Calculated properties

TlGaSeTe (P4_2/mcm) was studied in DFT-PBEsol, where its relative energy vs. Fmmm ordering equals 3.217 meV per atom.
In2TeS (P2_1/m) was studied in PBE+D2 (remark: doubtful: it includes the strain energy of another functional's geometry), where its relative energy vs. Fmmm ordering equals -19.28 meV per atom.
Ti4Si3Ge (C2/m) was studied in DFT-r2SCAN (remark: doubtful: it includes the strain energy of another functional's geometry), where its relative energy vs. Fmmm ordering equals -7.991 meV per atom.